With r²SCAN on r²SCAN+rVV10 geometries, we obtain for the adsorbed product of the step SiCl4 → SiCl3* + Cl* on bare W(110) (coverage 0.88 per nm²) (remark: the product may have lower forms) an adsorbate-modified work function of 4.87 eV.
Calculations on the adsorbed product of the step TaCl5 → TaCl4* + Cl* on adsorbate-free Pt(111) (coverage 0.94 per nm²) with r²SCAN on r²SCAN+rVV10 geometries (remark: the program warned about the relaxation's electronic state; the product may have lower forms) yield an adsorbate-modified work function of 5.76 eV.
With r²SCAN on r²SCAN+rVV10 geometries, we obtain for intact adsorbed SiMe2Cl2 on clean NiSi(010) surface (indexed in Pnma with b as the shortest axis) (coverage 0.89 per nm²) (remark: the thin slab distorts; the surface is metastable, as it has a lower form; at best metastable, as a reacted form is lower) an adsorbate-modified work function of 3.59 eV.